First-principles data

formula & symmetry & case & theory & remark & result \\
\hline
PF$_2$O/Mo(110) adsorption system & - & - & rev-vdW-DF2 & - & net Bader charge of the adsorbate -0.85 e; change in work function due to adsorption of one adsorbate per 1.12 nm² 0.30 eV; maximum harmonic vibrational wavenumber of the adsorbate 828 cm⁻¹ \\
Si(100)-(2×1):F with one F per dimer Si atom & - & one impact of a neutral 25 eV Ar atom, incident along the normal, on a line that passes 1.31 Å from Si 2.5 Å below the top and 0.63 Å from Si 3.9 Å below the top, slab at 0 K, depths below the host's highest atom, negative above it & r2SCAN molecular dynamics & one trajectory, not a mean & kinetic energy of the projectile at t = 1.2 fs 25.02 eV; kinetic energy of the projectile at t = 7.1 fs 24.94 eV; kinetic energy of the projectile at t = 13 fs 24.55 eV; kinetic energy of the projectile at t = 19 fs 23.76 eV; kinetic energy of the projectile at t = 25.1 fs 23.38 eV; kinetic energy of the projectile at t = 31.3 fs 23.29 eV \\
single Ni adatom on a 1-ML pseudomorphic Ni film on Cu(111) & - & - & PBEsol & not checked against measurements; the added element's arrangement is assumed & surface migration energy by the hopping mechanism, easiest direction 0.093 eV \\
N–As pair (neutral atoms, isolated) & - & lowest electronic state found, positive when As carries the partial positive charge & scalar-relativistic r2SCAN & - & dipole moment at R = 0.9 Å 1.10 D; dipole moment at R = 1 Å 1.85 D; dipole moment at R = 1.1 Å 2.26 D; dipole moment at R = 1.2 Å 2.53 D; dipole moment at R = 1.3 Å 2.71 D; dipole moment at R = 1.4 Å 2.83 D \\
alpha-quartz SiO2 & P3221 & B on Si's site next to interstitial Li, charge 0, atom: B with 4 O at 1.44 to 1.52 Å and 1 Li at 2.42 Å, part of the defect & PBEsol ΔSCF on r2SCAN geometries & such values missed their lab check, which had only other elements & B 1s core-level binding energy shift relative to substitutional B on the Si site in charge state -1 1.33 eV \\
the reaction C2H4* → CH2CH* + H* on Si-terminated C54-TiSi2(111) & - & - & harmonic transition-state theory on r2SCAN+rVV10//rev-vdW-DF2 & the same calculation in rev-vdW-DF2 missed its lab check on barriers & base-10 logarithm of the forward reaction rate constant in s⁻¹ at 200 °C 5.9; base-10 logarithm of the forward reaction rate constant in s⁻¹ at 300 °C 7.2; base-10 logarithm of the forward reaction rate constant in s⁻¹ at 400 °C 8.0; log10 k$_b$ (s⁻¹ per site, unit coverages) at 300 °C 6.5; log10 of the reactive sticking probability at 300 °C -1.5 \\
a-In–Ga–Zn–O with cation ratio In:Ga:Zn = 1:2:1 & - & O atom (bonded to 3 Ga; 3.82 Å from the defect) at interstitial H (charge -1; as a hydroxyl; nearest metals Ga at 2.4 Å, Zn at 2.5 Å, Zn at 2.5 Å, In at 2.6 Å and Ga at 2.8 Å) & r²SCAN & such values missed their lab check; a learned potential made the glass; metals trap two of the electrons, and in HSE06 such forms are almost never as stable as charge +1 & ¹⁷O quadrupole coupling constant (C_Q) 5.21 MHz; quadrupolar asymmetry 0.34 \\
ZrO$_2$ in the amorphous state & - & reaction Zr-O + H2O → Zr-OH + H-O of one molecule with one Zr-O bond, for one representative 2.02 Å Zr–O bond, attacked Zr coordinated by 7 O, leaving O by 3 Zr, at 107° and 145° to the breaking bond & transition-state theory on r2SCAN+rVV10 & not checked against measurements; a learned potential made the glass; other bonds change too; may be several orders of magnitude too high; the search is unsure in glasses with a metal; includes the molecule's move from another atom, where it may react more easily; rough, as the saddle's unstable mode wasn't resolved; the attacked bond doesn't fully break; no tunnelling or back reaction & log₁₀ of the elementary-step rate constant in s⁻¹ once the molecule has reached the bond, at 25 °C -1.4 \\
aqueous species HfF$_5$(OH)²⁻ & - & octahedral coordination, spin singlet & B3LYP-D4/C-PCM with no outer waters & - & maximum harmonic frequency ω$_{max}$ 3843 cm⁻¹ \\
substitutional Cl at the O site in amorphous InGaZnO$_4$ quenched at 3 K/ps & - & O site originally coordinated by Zn (1.98 Å) and three In (2.15, 2.17, 2.19 Å), E$_F$ at the CBM, referenced to ½Cl$_2$ and ½O$_2$ & HISS & a learned potential made the glass; not checked against measurements; one site in one model & formation energy in charge state +1 2.49 eV \\
substitution step from [Si(OH)$_4$] + C$_6$H$_5$NO$_2$ to [Si(C$_6$H$_4$NO$_2$)(OH)$_3$] + H$_2$O in water & - & ligand, in any protonation state: picolinate & r2SCAN-D4/SMD//B3LYP-D4 with no outer waters & not checked against measurements, and ωB97M-V/SMD's mean absolute error on binding constants is 8.1 log units & logarithmic equilibrium constant log K at 25 °C -4.7 \\
amorphous Al$_2$O$_3$ with 7.2 OH/nm² & - & MoOF4 adsorbed on a full inhibitor layer of aniline (bound by aniline + OH* → C6H6N* + H2O; 4.5 per nm²), less one molecule per cell,, 1.11 nm² supercell, gas pressure 10 Pa & transition-state theory on rev-vdW-DF2//r2SCAN+rVV10 & not checked against measurements; one patch of a glass that a learned potential made; the adsorbed precursor has a lower state, perhaps behind a barrier; the slab has a lower form; with estimated vibrations & common logarithm of the fraction of sites occupied by the intact molecule at equilibrium at 400 °C, disregarding reactions -7.8 \\
Rh(PF$_3$)$_3$ + H⁺ + 2e⁻ channel in the electron ionization of gas-phase RhH(PF$_3$)$_3$ & - & - & ωB97M-V//ωB97X-D3(BJ) & not checked against measurements & 0 K thermochemical threshold energy 16.62 eV \\
NiAs-type PtBi & P63/mmc & - & PBEsol & not checked against measurements & ħ²ω_p² (Drude, E ∥ a) 55.8 eV²; cc component of the squared intraband plasma frequency, (ħω_p,cc)² 41.1 eV² \\
hydroxylated bixbyite In2O3(111), with 3.4 bridging OH per nm², after adsorbing 1.1 HCl per nm² & - & 1.78 nm² cell & r2SCAN+rVV10 & a rebuilt layer, which a real surface needn't reach & vacuum level offset between the modified and unmodified surfaces (modified minus unmodified), referenced to the bulk-like region of the slab 0.70 eV \\
RuSi & Pm-3m, #221 & H in an interstitial position, most stable position, H coordination: 2 Ru + 2 Si & r²SCAN & - & energy quantum of the softest of the three localised hydrogen vibrations with the host held fixed 98 meV; ħω_2 of H in the frozen host (ω$_1$ ≤ ω$_2$ ≤ ω$_3$) 135 meV; highest vibrational mode energy ħω of H (host atoms fixed) 220 meV \\